First-principles data

In-substituted wurtzite Al$_{0.83}$Sc$_{0.17}$N (12.5% cation-site substitution), stress-free, Al$_{34}$Sc$_{8}$In$_{6}$N$_{48}$ SQS supercell, one configuration, monodomain by PBEsol (remark: not checked against measurements) -> piezoelectric constant e$_{33}$ 1.83 C m⁻², piezoelectric constant e$_{31}$ -0.67 C m⁻², piezoelectric constant e$_{15}$ -0.34 C m⁻², effective piezoelectric stress coefficient e$_{31}$,f of a clamped film -1.51 C m⁻²